We ran r2SCAN on a (14-50)-oriented Sc6AsO12 surface (R-3) (terminated by 2 O over Sc6AsO8) and found that its scalar surface stress ½ Tr f (positive if tensile) is 1.7 N/m.